Computed values

Formula  System  Theory  Remark  Result
zircon-type hafnium silicate  vacancy on the O sublattice paired with a H interstitial defect (V<sub>O</sub>–H<sub>i</sub>), charge +1, atom: Hf with 7 O at 2.02 to 2.27 Å and 1 H at 2.31 Å, 2.3 Å from the defect  r2SCAN meta-GGA  the H fills the vacancy  QTAIM atomic charge of Hf in the ground state 2.69 e; Δq<sub>Bader</sub>(Hf) relative to the pristine bulk -0.05 e
hydroxylated monoclinic HfO2(-111), with 2.3 terminal OH, 2.3 bridging OH and 2.3 H2O per nm²  surface Hf atom (bonded to 6 O and H; 2.0 Å below the adsorbate-free surface's top heavy atom) beside the adsorbed product of the step O-H* + SiH3(NiPr2) → O-SiH3* + HNiPr2, coverage 0.76 per nm²  r2SCAN on r2SCAN+rVV10 geometries  the product may have lower forms  Q<sub>Bader</sub> of Hf (ground state) 2.64 e; Bader charge on Hf in the core-hole state, including the charge of the hole 2.77 e